Cu2PdMg8 (Immm, orthorhombic) was studied in r2SCAN meta-GGA, where its interband contribution to ε_2 at 3 eV equals 7.2 and its interband contribution to ε_2 at 5 eV equals 2.3.
GaHf4SiC2 (P-6m2, hexagonal) was studied in r2SCAN meta-GGA, where its interband contribution to ε_2 at 0.5 eV equals 36, its interband contribution to ε_2 at 0.75 eV equals 29, its interband contribution to ε_2 at 1 eV equals 26, its interband contribution to ε_2 at 1.25 eV equals 29, its interband contribution to ε_2 at 1.5 eV equals 30 and its interband contribution to ε_2 at 2 eV equals 17.
Within r2SCAN meta-GGA, fluorite-type cobalt disilicide (Fm-3m, cubic) is found to have an interband contribution to ε_2 at 3 eV of 11 and an interband contribution to ε_2 at 5 eV of 8.7.
Ag4Zn7Ga (P-3m1) was studied in r2SCAN meta-GGA, where its interband contribution to ε_2 at 3 eV equals 8.8 and its interband contribution to ε_2 at 5 eV equals 2.4.
Within r2SCAN meta-GGA, Au4In2AlSn3 (P3m1) is found to have an interband contribution to ε_2 at 0.5 eV of 113, an interband contribution to ε_2 at 0.75 eV of 55, an interband contribution to ε_2 at 1 eV of 44, an interband contribution to ε_2 at 1.25 eV of 46, an interband contribution to ε_2 at 1.5 eV of 40 and an interband contribution to ε_2 at 2 eV of 27.
Within r2SCAN meta-GGA, InRh5Y6 (Immm, orthorhombic) is found to have an interband contribution to ε_2 at 3 eV of 9.6 and an interband contribution to ε_2 at 5 eV of 9.8.
Within r2SCAN meta-GGA, AgPdNi2Sc4 (R-3m, rhombohedral) is found to have an interband contribution to ε_2 at 0.5 eV of 42, an interband contribution to ε_2 at 0.75 eV of 16, an interband contribution to ε_2 at 1 eV of 8.5, an interband contribution to ε_2 at 1.25 eV of 7.6, an interband contribution to ε_2 at 1.5 eV of 7.7 and an interband contribution to ε_2 at 2 eV of 8.9.
Within r2SCAN meta-GGA, SnY2C (R-3m, rhombohedral) is found to have an interband contribution to ε_2 at 3 eV of 8.9 and an interband contribution to ε_2 at 5 eV of 5.8.
Within r2SCAN+rVV10, Ho2Sb5 (P2_1/m, monoclinic) is found to have an interband contribution to ε_2 at 3 eV of 18 and an interband contribution to ε_2 at 5 eV of 9.3.
AgPdBa2 (Fm-3m, cubic) was studied in r2SCAN meta-GGA, where its interband contribution to ε_2 at 3 eV equals 10 and its interband contribution to ε_2 at 5 eV equals 4.8.
Within r2SCAN meta-GGA, Pt6Y2B (R-3m, rhombohedral) is found to have an interband contribution to ε_2 at 3 eV of 14 and an interband contribution to ε_2 at 5 eV of 9.8.
Within r2SCAN meta-GGA, ZnIrLa (Pnma, orthorhombic) is found to have an interband contribution to ε_2 at 0.5 eV of 65, an interband contribution to ε_2 at 0.75 eV of 46, an interband contribution to ε_2 at 1 eV of 39, an interband contribution to ε_2 at 1.25 eV of 27, an interband contribution to ε_2 at 1.5 eV of 21 and an interband contribution to ε_2 at 2 eV of 24.
La2Bi2O7 (Fd-3m) was studied in r2SCAN meta-GGA, where its interband contribution to ε_2 at 0.5 eV equals 1.9, its interband contribution to ε_2 at 0.75 eV equals 0.32, its interband contribution to ε_2 at 1 eV equals 0.03, its interband contribution to ε_2 at 1.25 eV equals 0.00, its interband contribution to ε_2 at 1.5 eV equals 0.00 and its interband contribution to ε_2 at 2 eV equals 0.00.
SnPdNiSc (F-43m, cubic) was studied in r2SCAN meta-GGA, where its interband contribution to ε_2 at 0.5 eV equals 42, its interband contribution to ε_2 at 0.75 eV equals 29, its interband contribution to ε_2 at 1 eV equals 18, its interband contribution to ε_2 at 1.25 eV equals 25, its interband contribution to ε_2 at 1.5 eV equals 22 and its interband contribution to ε_2 at 2 eV equals 13.
Within r2SCAN meta-GGA, Sn3Zn2Ba2 (Cmcm, orthorhombic) is found to have an interband contribution to ε_2 at 0.5 eV of 29, an interband contribution to ε_2 at 0.75 eV of 21, an interband contribution to ε_2 at 1 eV of 18, an interband contribution to ε_2 at 1.25 eV of 22, an interband contribution to ε_2 at 1.5 eV of 27 and an interband contribution to ε_2 at 2 eV of 25.
Within r2SCAN meta-GGA, Sn4Ga2Mn6Y (P6/mmm, hexagonal) is found to have an interband contribution to ε_2 at 0.5 eV of 84, an interband contribution to ε_2 at 0.75 eV of 58, an interband contribution to ε_2 at 1 eV of 44, an interband contribution to ε_2 at 1.25 eV of 31, an interband contribution to ε_2 at 1.5 eV of 25 and an interband contribution to ε_2 at 2 eV of 19.